F2HfO11P2Ta2 (space group Pc, monoclinic), H_i center | the study of a defect in HSE06 (with r2SCAN+rVV10's lattice and size correction) | formation energy of interstitial H⁺ at the valence-band top, from H2 gas, by HSE06: -2.60 eV